Formula	Case	Method	Result
sapphire (Al2O3)	C(O)-C(O) associate, defect charge +2, C1 point symmetry	HSE06 at r2SCAN's lattice	bond length r(C–C) in the defect center 1.246 angstrom
4H-SiC	C(Si)-C(i) associate, 4H, q = +2, Cs symmetry	PBEsol at r2SCAN's lattice	shortest C–C bond length at the defect 1.408 angstrom